## bare Ti(0001), ordered monolayer of the amine C8H19N (R-NH2 → RNH2*, R = octyl), 5.39 molecules per nm², 2 per cell
BEEF-vdW on rev-vdW-DF2 geometries results
remark: this kind of calculation missed its lab check; r2SCAN+rVV10's magnetism here may be an artefact; such changes were mostly too negative; without spin, though the layer may be magnetic; its size may be too small, as electrons may leak into the layer
Φ_coated − Φ_uncoated: -2.65 eV

## monoclinic HfO2 in P21/c, S on O's site next to a vacancy of Hf, charge -1, spin 1/2, on the O site with 3 Hf at a mean 2.08 Å, about C1 symmetry, nucleus: Hf with 7 O at 1.98 to 2.24 Å, 3.82 Å from the atom with the most spin
HSE06 results
remark: this charge is never the stable one
Voronoi spin population of the atom: 0.008 electrons
N_d↑ − N_d↓ in the atom's PAW sphere: 0.008 electrons

## Si dangling bond with three C back bonds near the interface of SiO2 on 4H-SiC{0001} polar faces, 0.8 Å into the 4H-SiC from interface 1, the Si face, (0001), of 4H-SiC against SiO2, total charge 0, reaction: Si• + H2S → Si-SH + H
RPBE results
remark: one path at one site in one model; not checked against measurements
energy change from the isolated neutral dangling bond and gaseous H2S to the initial state: 1.56 eV

## hexagonal La2O3, point defect Sb(La), net spin 1 μB at charge -1 and 0 μB at charge -2, in a metastable form at charge -1
HSE06 results
remark: one charge is never the lowest (negative U); the host also self-traps holes; such values missed their lab check
PL FWHM (0 K, hole capture, initial charge -2): 0.42 eV

## removal of one neutral CF3 fragment from the free Co(CF3)(CO)3⁻ ion to leave Co(CO)3⁻
ωB97M-V//ωB97X-D3(BJ) results
remark: not checked against measurements; far from the other functionals; the double hybrid and the other functionals disagree
dissociation energy at 0 K: 2.96 eV

## TaC in Fm-3m, Sn migration by the interstitial mechanism
optB86b-vdW on r2SCAN geometries results
remark: not checked against measurements
migration barrier in all three dimensions: 3.99 eV
highest saddle-point energy along the Sn diffusion path relative to bulk Sn: 16.79 eV
energy cost of the true interstitial over the most stable form, where it replaces a host atom on its site: 2.57 eV
activation energy for migration as a true interstitial, with no stop on a host atom's site: 1.41 eV

## amorphous In-Ga-Zn oxide (In:Ga:Zn = 2:1:1), Ga atom (with a share of the trapped electrons; neighbours O at 1.96, 2.00, 2.03 and 2.22 Å; nearest metal Ga at 2.48 Å; 1.63 Å from the defect) at an O vacancy holding one H (charge -1; as H on metal; the missing O was bonded to 1 In, 2 Ga and 1 Zn; nearest metals Ga at 1.6 Å, Ga at 1.6 Å, Zn at 2.1 Å, In at 2.1 Å and In at 3.7 Å)
HSE06 on r2SCAN geometries results
remark: such values missed their lab check; a learned potential made the glass; it may ionize in a larger cell; metals trap two of the electrons, and in HSE06 such forms are almost never as stable as charge +1
⁷¹Ga C_Q: 18.9 MHz
quadrupolar asymmetry parameter η_Q: 0.56

## amorphous ternary oxide containing gallium and zinc in a mole ratio of 2 to 1, O atom (bonded to 1 Ga and 2 Zn; 3.79 Å from the defect) at an O vacancy (charge +2; the missing O was bonded to 3 Ga; nearest metals Ga at 2.5 Å, Ga at 3.3 Å, Zn at 3.3 Å, Zn at 3.4 Å and Ga at 3.5 Å)
HSE06 on r2SCAN geometries results
remark: such values missed their lab check; a learned potential made the glass; includes a lasting rearrangement of the glass
¹⁷O C_Q: 5.69 MHz

## 4H-SiC, v(Si)–Cl(C), on the hexagonal site of C and the quasi-cubic site of Si, net spin 1 μB at charge 0 and 0 μB at charge -1
HISS results
remark: such barriers missed their lab check, and real ones can be far lower
classical electron-capture energy barrier from the crossing of the configuration-coordinate curves, initial charge 0: 0.45 eV
Marcus barrier height for electron trapping at the defect with charge 0: 0.45 eV
ΔE_b for h⁺ capture (Marcus), initial charge state -1: 1.80 eV

## InN (P63mc) with Sn on 2.78% of the In sites (8.9×10²⁰ cm⁻³), periodic array of neutral dopants, at the undoped r2SCAN lattice, no spin-orbit coupling
r²SCAN results
remark: the same calculation in HSE06 missed its lab check
height of the Fermi level above the valence band top: 1.610 eV
blue shift of the absorption edge: 1.701 eV
electron optical effective mass: 0.427 m0
Drude plasma frequency: 1.70 eV

## unsupported orthorhombic TiO2(100) film (α-PbO2 type, Pbcn, 6 cation layers), indexed on a 4.5 × 5.5 × 4.9 Å cell, with 1 HF taken up on each face per 27 Å² cell
r2SCAN+rVV10 results
remark: not checked against measurements; sensitive to the arrangement of H; the k-mesh can miss a band edge
VBM depth below the mean vacuum level of the two faces: 8.29 eV
EA (average of both surfaces): 5.21 eV
calculated VBM–CBM gap (counting any surface states): 3.08 eV

## amorphous InGaZnO_x (In/Ga/Zn molar ratio 1/4/1), Zn atom (with a share of the trapped electrons; neighbours O at 1.98 and 2.07 Å; nearest metal Ga at 2.47 Å; 1.25 Å from the defect) at an O vacancy (charge 0; the missing O was bonded to 2 Ga and 1 Zn; nearest metals Zn at 1.3 Å, Ga at 1.5 Å, Ga at 2.9 Å, Ga at 3.2 Å and Ga at 3.3 Å)
r2SCAN ΔSCF results
remark: not checked against measurements; a learned potential made the glass
Zn 2p XPS binding energy shift vs. the mean over Zn atoms in the defect-free film: 0.49 eV

## Cl dopant at the O site of amorphous Ga-Zn-O with cation ratio Ga:Zn = 1:5, at an O site originally bonded to Zn at 1.82 Å, Zn at 2.05 Å, Zn at 2.12 Å, Zn at 2.18 Å
r²SCAN results
remark: a learned potential made the glass; not checked against measurements; one site in one model; includes a lasting rearrangement of the glass
Fermi level, counted upwards from the conduction band minimum, at which the ion takes two electrons and parts into a neutral O vacancy and a distant ion (charge +1): 0.71 eV

## CH3OH* → CH3O* + H* on Cp-precovered Mo(321) (2.4 Cp/nm²), 1.67 nm² cell
RPBE//rev-vdW-DF2 results
remark: not checked against measurements; the layer has a lower arrangement that the search missed
reaction energy for separately adsorbed reactants and products: -1.49 eV

## a-Si3N4 with F and NH (rearranged structure), one impact of a neutral 25 eV Ne atom, incident along the normal, on a line that passes 1.77 Å from H 0.7 Å above the top and 1.30 Å from N at the top, slab at 0 K, depths below the host's highest atom, negative above it
r2SCAN molecular dynamics results
remark: one trajectory, not a mean; a learned potential made the glass
distance of the incident particle from the nearest target atom 0.8 fs into the simulation: 2.80 Å
distance of the incident particle from the nearest target atom 5 fs into the simulation: 2.33 Å
distance of the incident particle from the nearest target atom 9.3 fs into the simulation: 1.98 Å
distance of the incident particle from the nearest target atom 13.7 fs into the simulation: 1.65 Å
distance of the incident particle from the nearest target atom 18.6 fs into the simulation: 1.73 Å
distance of the incident particle from the nearest target atom 23.5 fs into the simulation: 1.47 Å

## transition state of the gas-phase ligand exchange Ir(EtCp)(CO)2 + AlH3 → IrH(CO)2 + AlH2(EtCp), singlet path, step 1 of 2
ωB97X-D3(BJ) results
Ir–C separation for the bond that undergoes scission in the reaction: 2.15 Å
MBO of the Ir–C bond that breaks in the reaction: 1.63
Al–H separation for the bond that undergoes scission in the reaction: 1.61 Å
MBO of the Al–H bond that breaks in the reaction: 0.84
Ir–H distance (bond formed in the reaction): 2.33 Å
Mayer bond order of the Ir–H bond formed in the reaction: 0.08

## C11b WSi2 with Si substituted on W sites at the (103)[010] symmetric tilt grain boundary, one antisite atom per 1.00 nm²
r²SCAN results
remark: not checked against measurements
lowest segregation energy, referenced to a substitutional site in bulk WSi2 (negative values favour segregation): -1.36 eV

## aqueous cleavage of the Si-N bond of Si(OPO(OH)2)(OH)2-NHSiH3 (a cluster model of nitride in phosphoric acid) by HF with H3PO4, 3 further explicit waters, etchant at 1 mol/L, its parts already together, associative path
ωB97M-V/C-PCM//B3LYP-D4 results
remark: this method missed its lab check
Gibbs energy change ΔG for forming the prereaction complex from the separated reactants at 25 °C: 10.0 kJ mol⁻¹
ΔG‡(TS1) vs. separated reactants (Si–O formation, 25 °C): 21.9 kJ mol⁻¹
free energy of intermediate 1 (adduct) at 25 °C with respect to the separated reactants: -7.0 kJ mol⁻¹
ΔG(separated reactants → TS2) for Si–F bond formation with transfer of H at 25 °C: 21.0 kJ mol⁻¹
Gibbs free energy of the second intermediate (adduct) relative to the separated reactants at 25 °C: -45.6 kJ mol⁻¹
G(TS3, Si-O breaking) − ΣG(isolated reactants) at 25 °C: 15.8 kJ mol⁻¹

## ZnO, point defect C(O), net spin 2 μB at charge 0 and 1 μB at charge -1
r²SCAN results
remark: the carrier changes its orbital on the way; one charge would lose its carrier to a band; such barriers missed their lab check, and real ones can be far lower
classical electron-capture energy barrier from the crossing of the configuration-coordinate curves, initial charge 0: 0.16 eV
Marcus barrier height for electron trapping at the defect with charge 0: 0.16 eV
ΔE_b for h⁺ capture (Marcus), initial charge state -1: 0.24 eV

## the reaction (Cp)* → cyclo[CCHCHCHCH]* + H* on Al/Cu-terminated η2-CuAl(001) (axes b < c < a)
optB88-vdW//rev-vdW-DF2 results
remark: not checked against measurements
reaction energy for separately adsorbed reactants and products: 0.00 eV

## IrCl(CO)(ads) on (Al,Ir)-terminated IrAl(110) with I preadsorbed at 4.9 nm⁻², surface cell area 1.02 nm²
RPBE//rev-vdW-DF2 results
remark: the same calculation in rev-vdW-DF2 missed its lab check on clean surfaces
ΔE_form, energy zero set by solid Ir and CH4, H2O, HCl and H2 gases: 2.03 eV
change in adsorption energy relative to the clean surface (positive = weaker binding): 0.77 eV

## Al(Me-amd)(C2H5)2(ads) → Al(C2H5)2(ads) + Me-amd(ads) on Al-terminated NiAl(100), Me-amd: N,N'-dimethylacetamidinate
harmonic transition-state theory on rev-vdW-DF2 results
remark: this method missed its lab check on barriers; a bond is so stretched that an adsorbate may be little more than its pieces
log10(k_f/s⁻¹) at 200 °C: 5.4
log10(k_f/s⁻¹) at 300 °C: 6.9
log10(k_f/s⁻¹) at 400 °C: 7.9

## one H atom filling a single Co vacancy 1.9 Å beneath the Co/Si-terminated (110) facet of CoSi2, H sits at the side of the vacancy, whose formation is included
r2SCAN+rVV10 on rescaled rev-vdW-DF2 geometries results
remark: the same calculation in rev-vdW-DF2 missed its lab check on pure metals
E_sub(H_Co), references ½ H2 gas and FM solid Co: 2.29 eV
E_seg (vs. equivalent site 3.8 Å deep, negative when this site is preferred): -0.10 eV

## amorphous InGaZnO_x (In/Ga/Zn molar ratio 3/1/2), H on metal at an O vacancy holding two H (charge +2)
r²SCAN results
remark: such values missed their lab check, which had only other elements; a learned potential made the glass; some sites include a lasting rearrangement of the glass
arithmetic mean of the ²H C_Q magnitudes at 7 sites: 0.047 MHz
²H nuclear quadrupole coupling constant C_Q (absolute value, minimum over 7 sites): 0.028 MHz
maximum magnitude of the ²H quadrupolar coupling constant C_Q over 7 sites: 0.069 MHz
²H NQCC (C_Q) magnitude scatter (1σ, N = 7 sites): 0.015 MHz

## hydroxylated α-cristobalite SiO2(101) (single silanols, 4.9 OH/nm²), band of the Si-O stretch of OH bonded to Si (mixed with the bend of OH bonded to Si; the lower in wavenumber of 2 such; one mode per cell) at the reacting site after the step O-HfCl2(OH)* + H2O → O-HfCl(OH)2* + HCl (earlier: HfCl4 binds at O-H and loses Cl as HCl, then H2O replaces the grafted group's Cl with OH, releasing HCl), 1.6 nm² cell
GGA-PBEsol results
remark: not checked against measurements; the product may have lower forms
absolute IR intensity A per cell (E-field perpendicular to the surface): 41 km/mol

## reactant complex of the gas-phase protolysis Ru(MeCp)2 + HCOOH → Ru(HCOO)(MeCp) + MeCpH, singlet; MeCpH: 1-methylcyclopentadiene
ωB97X-D3(BJ) results
Ru–C separation for the bond that undergoes scission in the reaction: 2.16 Å
MBO of the Ru–C bond that breaks in the reaction: 2.44
H–O separation for the bond that undergoes scission in the reaction: 0.99 Å
MBO of the H–O bond that breaks in the reaction: 0.88
Ru–O distance (bond formed in the reaction): 3.55 Å
Mayer bond order of the Ru–O bond formed in the reaction: 0.00

## gaseous BMeF, name: fluoro(methyl)boron
binary-encounter-Bethe (BEB) theory on G0W0 levels//ωB97X-D3(BJ) results
remark: not checked against measurements
electron energy at the peak of the ionisation cross section: 82 eV

## interfacial F in the Ir(111)/N-TaN(0001) coincidence interface (N-terminated TaN, WC structure type), one solute atom per 1.02 nm², matched at 16:13 surface cells, rotated by 13.9°, TaN strained by 2.7% and 2.7%
r²SCAN results
remark: not checked against measurements; an idealized interface, with no sites tried inside the TaN; the fracture surfaces are metastable; the host has moments that may be an artifact
free-surface segregation energy, solute on the TaN fracture surface, referenced to a substitutional site in bulk iridium (negative if bound): -7.53 eV

## H interstitial near the Al2SiO5/GaN(0001) interface, 1.8 Å into the GaN from interface 1, the Ga face, (0001), of GaN against Al2SiO5, bonded to 1 N at charge +1, bonded to 1 Ga at charge -1
TASK results
remark: one site in one model; a metastable level in HSE06; the H stays a proton, with its electrons on the stack's own atoms; its depth differs with its charge; the same calculation in HSE06 missed its lab check
E_t − E_v (0/-1), GaN: 1.47 eV

## amorphous ternary oxide containing gallium and zinc in a mole ratio of 1 to 2, O atom (bonded to 1 Ga and 3 Zn; 3.87 Å from the defect) at an O vacancy (charge +2; the missing O was bonded to 1 Ga and 2 Zn; nearest metals Zn at 2.3 Å, Zn at 2.6 Å, Ga at 2.9 Å, Zn at 3.1 Å and Zn at 3.1 Å)
r²SCAN results
remark: such values missed their lab check; a learned potential made the glass; the sign means little, as η is near 1
¹⁷O C_Q: 3.27 MHz
quadrupolar asymmetry parameter η_Q: 0.94

## HfZrO4 in Pc, Ti(Hf)–N(O), polar orthorhombic phase, Hf and Zr in alternate (001) planes, charge 0, spin 1/2, on the O site with 2 Hf and 1 Zr at a mean 2.11 Å, about C1 symmetry, nucleus: O with 1 Hf at 2.05 Å, 1 Ti at 2.07 Å and 1 Zr at 2.16 Å, 2.62 Å from the atom with the most spin
HSE06 results
remark: this charge is never the stable one
isotropic ¹⁷O HFCC: -9.34 MHz
axial component of the ¹⁷O hyperfine tensor, (A∥ − A_iso)/2: -6.45 MHz
Voronoi spin population of the atom: 0.036 electrons
s-orbital spin population in the atom's PAW sphere: 0.001 electrons
p-orbital spin population in the atom's PAW sphere: 0.032 electrons

## a single In adatom at a close-packed step of fcc Co(100)
transition-state theory on r2SCAN+rVV10 with RPBE's prefactor results
remark: this method missed its lab check on barriers; the program warned about an electronic state; the prefactor is assumed, and may be tenfold off
k_ex,down per path (T = 25 °C): 0.22 s⁻¹
k_ex,down per path (T = 100 °C): 87 s⁻¹
k_ex,down per path (T = 250 °C): 80000 s⁻¹
k_ex,down per path (T = 400 °C): 3.5e+06 s⁻¹